Computed values

Crystal & Case & Functional & Hf-I bond length (min) [Å] & Largest bonded Hf–I distance [Å] & Hafnium–germanium bond distance to the surface [Å] & z coordinate relative to the highest non-hydrogen atom of the slab without adsorbate [Å] \\
\hline
clean Ge(100)-p(2×2) surface with asymmetric dimers & Hf atom (bonded to 4 I, and to Ge of the surface) of intact adsorbed HfI4, coverage = 0.78/nm2 & r2SCAN+rVV10 & 2.71 & 2.86 & 2.65 & 2.2 \\